Simulation summary

optB88-vdW predicts that Nb4Ga2BC [No. 162] (remark: doubtful: it includes the strain energy of another functional's geometry) has a mixing enthalpy with respect to P63/mmc Nb2GaC and P63/mmc Nb2GaB of -14.40 meV atom⁻¹.